Simulation summary

formula, space group, case, method, remark, magnetic moment per atom [μB per atom], expt.
GdKSe2, R-3m, -, TPSSh, -, 1.75, -
C2MnMo3Sn2, P3m1, -, r2SCAN meta-GGA, -, 0.19, -
AgAuTi2, Pmm2, 3 + 3 superlattice, HISS, -, 0.83, -
Rh3Fe, P63/mmc, -, LDA (VWN), -, 0.75, -
GdLuO3, P-3m1, 2 + 2 superlattice, MVS, -, 1.40, -
B2Mn, P6/mmm, -, LDA+SOC, not the ground state, 0.54, saturation moment per atom = 0.0633 μB (AlB2 type)
Co4MoPt, F-43m, -, GGA-PBEsol, -, 0.48, -
CoMnPbZr, F-43m, -, r2SCAN meta-GGA, "not the ground state; doubtful: the cells may be in different spin or electronic states, so their differences needn't come from the stated change", 1.13, -
ordered MnFe2Sn0.5Si0.5, P4/nmm, 2 + 2 superlattice, GGA-PBEsol, -, 0.79, -
CrFe2Ru, I-4m2, -, OFR2, doubtful, 0.66, -
CoNiSn, Cmcm, -, GGA-PBEsol, -, 0.29, -
Fe3CuBi4Te4, Pm, -, HISS, not the ground state, 0.76, -